{"compound": "Mg4GeHfO8", "space_group": "P3m1", "method": "SevenNet-0 (machine-learned potential)", "Voigt–Reuss–Hill shear modulus [GPa]": 18.31, "Young's modulus (Voigt–Reuss–Hill average) [GPa]": 51.73, "C11 [GPa]": 128.6, "C12 [GPa]": 76.30, "C13 [GPa]": 60.68, "C33 [GPa]": 270.1}
{"compound": "AuCu5Sn6", "space_group": "P-3m1, no. 164", "method": "PET-OMat-S (machine-learned potential)", "Voigt–Reuss–Hill shear modulus [GPa]": 28.02, "Young's modulus (Voigt–Reuss–Hill average) [GPa]": 74.45, "C11 [GPa]": 104.2, "C12 [GPa]": 62.69, "C13 [GPa]": 51.43, "C33 [GPa]": 111.5}
{"compound": "hexagonal lanthana", "method": "vdW-DF-C09", "Voigt–Reuss–Hill shear modulus [GPa]": 52.42, "Young's modulus (Voigt–Reuss–Hill average) [GPa]": 138.6, "C11 [GPa]": 226.8, "C12 [GPa]": 130.7, "C13 [GPa]": 91.95}
{"compound": "Lu2ScAlO6", "space_group": "R-3, no. 148", "method": "SevenNet-l3i5 (machine-learned potential)", "Voigt–Reuss–Hill shear modulus [GPa]": 79.14, "Young's modulus (Voigt–Reuss–Hill average) [GPa]": 199.8, "C11 [GPa]": 326.4, "C12 [GPa]": 132.7, "C13 [GPa]": 48.99, "C33 [GPa]": 207.3}
{"compound": "OsSe2 (osmium diselenide)", "space_group": "Pnnm, no. 58", "system": "in the FeSe2 lattice", "method": "PET-OMat-S+D3(BJ) (machine-learned potential)", "Voigt–Reuss–Hill shear modulus [GPa]": 100.6, "Young's modulus (Voigt–Reuss–Hill average) [GPa]": 271.0}
{"compound": "InAl3O6", "space_group": "R-3", "system": "on the lattice of GaAl3O6", "method": "PBEsol", "Voigt–Reuss–Hill shear modulus [GPa]": 127.3, "Young's modulus (Voigt–Reuss–Hill average) [GPa]": 326.8, "C11 [GPa]": 509.8, "C12 [GPa]": 197.7, "C13 [GPa]": 126.8}
{"compound": "MnFe3Pd2Pt2", "space_group": "P4mm", "method": "PET-OMat-S (machine-learned potential)", "Voigt–Reuss–Hill shear modulus [GPa]": 70.99, "Young's modulus (Voigt–Reuss–Hill average) [GPa]": 184.8, "C11 [GPa]": 269.4, "C12 [GPa]": 58.51, "C13 [GPa]": 129.0, "C33 [GPa]": 230.5}
{"compound": "1T-SnSe2", "space_group": "P-3m1", "method": "rVV10", "Voigt–Reuss–Hill shear modulus [GPa]": 16.48, "Young's modulus (Voigt–Reuss–Hill average) [GPa]": 42.68, "C11 [GPa]": 91.42, "C12 [GPa]": 28.13, "C13 [GPa]": 21.42, "C33 [GPa]": 32.10}